crystal  symmetry  case  functional  remark  defect formation energy [eV]
Sc2CoNiGa10  P4/mmm  neutral Ga vacancy (V_Ga) (next to 7 Ga, 2 Ni and 2 Sc), 28-atom supercell, elemental reference states  DFT (r2SCAN)  -  0.9
La3Rh2CuIn3  P31m  neutral antisite La on the In sublattice (La_In), 27-atom supercell, elemental reference states  N12  doubtful: it includes the strain energy of another functional's geometry  0.7
Ca5Al4  C2/m  neutral Ca vacancy (V_Ca) (7-fold site), 36-atom supercell, Al-rich conditions  hybrid DFT (HSE06)  doubtful: it includes the strain energy of another functional's geometry  2.2
Ba2MgPd4Sb3  P-4m2  neutral antisite Sb on the Pd sublattice (Sb_Pd) (site 1 of 3), 40-atom supercell, elemental reference states  DFT (r2SCAN)  -  1.6
Ta3Mo3C4  P4mm  neutral Mo vacancy (V_Mo) (site 1 of 3), 40-atom supercell, elemental reference states  r2SCAN+SOC  doubtful: it includes the strain energy of another functional's geometry  2.7
Sr2TiPd3As4  P-4m2  neutral antisite Ti on the Pd sublattice (Ti_Pd) (5-fold site), 40-atom supercell, elemental reference states  DFT (LDA)  doubtful: it includes the strain energy of another functional's geometry  0.8
Sc2NbB6  P6/mmm  neutral Nb-on-Sc antisite, 27-atom cell, from the pure elements  PET-MAD-S 1.6 (machine-learned potential)  -  0.4
Mg4SnSb  P4/mmm  neutral C in an interstitial position (C_i), 48-atom supercell, elemental reference states  MS-PBEl  doubtful: it includes the strain energy of another functional's geometry  1.0
NpAsSe  P4/nmm  neutral As vacancy, 24-atom cell, from the pure elements  PET-OMat-S (machine-learned potential)  -  1.4
ordered Sr0.75Ca0.25F2  I4/mmm  neutral Sr vacancy (V_Sr) (site 2 of 2), 48-atom supercell, elemental reference states  SevenNet-0 (machine-learned potential)  -  12.3
Ba2HfSe4  P21/m  neutral Hf vacancy (V_Hf), 28-atom supercell, elemental reference states  hybrid DFT (HSE06)  doubtful: it includes the strain energy of another functional's geometry  5.8
Ni5Si2  Cccm  neutral Ni vacancy (V_Ni) (12-fold site), 28-atom supercell, Si-rich conditions  DFT (PBEsol)  doubtful: it relaxed to a cell whose proportions differ from the given one's by over 8%  0.6
In6GaAs7  I-4m2  neutral Li in an interstitial position (Li_i), 28-atom supercell, elemental reference states  PET-MAD-S 1.6 (machine-learned potential)  -  -0.8
Sc3IrO  Cmcm  neutral Sc vacancy (V_Sc) (15-fold site), 30-atom supercell, elemental reference states  DFT (r2SCAN)  -  2.5
In4Al2N5As  Cm  neutral In vacancy (V_In) (site 1 of 4), 36-atom supercell, elemental reference states  r2SCAN-L  doubtful: it includes the strain energy of another functional's geometry  3.1
BaIn2Sb  P4mm  neutral Sb vacancy, 32-atom cell, from the pure elements  r2SCAN+SOC  doubtful: it includes the strain energy of another functional's geometry  1.9
Rb2CaZn2S4  C2/m  neutral Rb self-interstitial (Rb_i), 36-atom supercell, elemental reference states  r2SCAN+D3(BJ)  doubtful  2.4
Mg3ZrIr4  Im-3m  neutral Ir-on-Zr antisite, 32-atom cell, from the pure elements  hybrid DFT (HSE06)  doubtful: it includes the strain energy of another functional's geometry  4.0
HgZn2S2Te  P3m1  neutral antisite S on the Te sublattice (S_Te), 24-atom supercell, elemental reference states  PET-OMat-S (machine-learned potential)  -  -0.6
Hf3Zr3TiN8  R-3m  neutral antisite Ti on the Hf sublattice (Ti_Hf), 30-atom supercell, elemental reference states  hybrid DFT (HSE06)  doubtful: it includes the strain energy of another functional's geometry  0.5
Si5C3  I-42m  neutral C vacancy (V_C) (site 2 of 2), 40-atom supercell, C-rich conditions  DFT (PBEsol)  -  -0.4
CaMg6Y  P4/mmm  neutral antisite Y on the Ca sublattice (Y_Ca), 32-atom supercell, elemental reference states  hybrid DFT (HSE06)  doubtful: it includes the strain energy of another functional's geometry  -0.3
Pt3SSe2Te3  Cm  neutral Se vacancy (V_Se) (site 2 of 2), 27-atom supercell, elemental reference states  rVV10  -  1.6
Rb2AsP2  Fmmm  neutral antisite As on the P sublattice (As_P), 50-atom supercell, elemental reference states  DFT (PBEsol)  -  0.1